According to r2SCANh, Cu24As7S32At in Cm has a ρ of 4.64 g cm⁻³.

According to r²SCAN, Na3Sc8Zr3S16 in R3m has a ρ of 3.35 g cm⁻³, an energy above the lowest-energy combination of other phases of 33 meV/atom, an atomization energy per atom of 5.36 eV per atom and a DOS at EF of 0.29 per eV per atom.

According to r2SCAN+rVV10, LiMg10O9(OH)F2 in R-3m has a ρ of 3.37 g cm⁻³, an energy above the lowest-energy combination of other phases of 33 meV/atom and an atomization energy per atom of 5.14 eV per atom.

At the r²SCAN level, ZnGeO3 in C2/c shows a ρ of 5.93 g cm⁻³ and an atomization energy per atom of 4.53 eV per atom.

At the r²SCAN level, Y4Hf6Ga2N5 in C2/m shows a ρ of 9.57 g cm⁻³, an atomization energy per atom of 6.30 eV per atom and a DOS at EF of 0.39 per eV per atom.

At the r²SCAN level, TlO2 in I4/mmm shows a ρ of 9.95 g cm⁻³, an energy above the lowest-energy combination of other phases of 440 meV/atom, an atomization energy per atom of 2.81 eV per atom and a DOS at EF of 0.33 per eV per atom.

At the PBEsol level, Mg2Ti2Pt3 in I4/mmm shows a ρ of 10.75 g cm⁻³, an energy above the lowest-energy combination of other phases of 87 meV/atom and a DOS at EF of 0.91 per eV per atom.

At the r2SCAN+rVV10 level, KMo4C14S8 in P3 shows a ρ of 3.32 g cm⁻³, an energy above the lowest-energy combination of other phases of 34 meV/atom, an atomization energy per atom of 6.30 eV per atom and a DOS at EF of 0.13 per eV per atom.

At the r²SCAN level, TiAl in R-3m shows a ρ of 3.86 g cm⁻³, an energy above the lowest-energy combination of other phases of 40 meV/atom, an atomization energy per atom of 4.54 eV per atom and a DOS at EF of 0.42 per eV per atom. Experiment gives TiAl (L1_0, P4/mmm) a cohesive energy of 4.51 eV per atom. Experiment gives TiAl (P4/mmm) a density of 3.9 g/cm³.

At the HSE06 level, Ba3PdV4(PO4)8 in P1 shows a ρ of 3.67 g cm⁻³ and an energy above the lowest-energy combination of other phases of 19 meV/atom.

At the r²SCAN level, RbReO4 in Pbcn shows a ρ of 4.64 g cm⁻³, an energy above the lowest-energy combination of other phases of 19 meV/atom and an atomization energy per atom of 5.31 eV per atom. Measurements on RbReO4 (H0_4, I41/a) find a density of 4.99 g/cm³.

According to r2SCAN+rVV10, PtTe in R-3m has a ρ of 11.26 g cm⁻³, an energy above the lowest-energy combination of other phases of 154 meV/atom, an atomization energy per atom of 4.53 eV per atom and a DOS at EF of 0.49 per eV per atom.

At the r²SCAN level, TlTm3V4O16 in P-4m2 shows a ρ of 6.30 g cm⁻³ and an energy above the lowest-energy combination of other phases of 14 meV/atom.

At the r2SCAN0 level, Ba35BeO36 in P3m1 shows a ρ of 6.16 g cm⁻³ and an energy above the lowest-energy combination of other phases of 50 meV/atom.

At the r²SCAN level, Mo3ZnSi5 in C2 shows a ρ of 6.71 g cm⁻³, an energy above the lowest-energy combination of other phases of 52 meV/atom, an atomization energy per atom of 4.99 eV per atom and a DOS at EF of 0.36 per eV per atom.

At the r²SCAN level, ScHf4TaSi4 in P4/mnc shows a ρ of 9.93 g cm⁻³, an energy above the lowest-energy combination of other phases of 24 meV/atom, an atomization energy per atom of 6.42 eV per atom and a DOS at EF of 0.37 per eV per atom.

At the r²SCAN level, TaNbReIn in P4/nmm shows a ρ of 12.82 g cm⁻³, an energy above the lowest-energy combination of other phases of 146 meV/atom, an atomization energy per atom of 6.25 eV per atom and a DOS at EF of 0.64 per eV per atom.

According to r²SCAN, Nd2Ni2In in Immm has a ρ of 8.08 g cm⁻³, an energy above the lowest-energy combination of other phases of 41 meV/atom and a DOS at EF of 0.72 per eV per atom.

According to r2SCAN+U+rVV10, MgV3O6 in P1 has a ρ of 4.22 g cm⁻³ and an energy above the lowest-energy combination of other phases of 83 meV/atom.

According to HSEsol, Cd16Zn15InNTe31 in Cm has a ρ of 5.88 g cm⁻³ and an energy above the lowest-energy combination of other phases of 33 meV/atom.

According to r²SCAN, Ti2TcAl in Pmma has a ρ of 5.93 g cm⁻³, an energy above the lowest-energy combination of other phases of 6 meV/atom and a DOS at EF of 0.27 per eV per atom.

According to r2SCAN+rVV10, CsTh2AsP2 in P-3m1 has a ρ of 6.48 g cm⁻³, an energy above the lowest-energy combination of other phases of 34 meV/atom and an atomization energy per atom of 5.26 eV per atom.

At the r2SCAN+rVV10 level, Ti2Te3S in Pm shows a ρ of 5.48 g cm⁻³, an energy above the lowest-energy combination of other phases of 18 meV/atom, an atomization energy per atom of 4.40 eV per atom and a DOS at EF of 0.31 per eV per atom.

According to r²SCAN, Cu2Mo3Se4 in P-1 has a ρ of 6.87 g cm⁻³, an energy above the lowest-energy combination of other phases of 36 meV/atom, an atomization energy per atom of 4.33 eV per atom and a DOS at EF of 0.41 per eV per atom.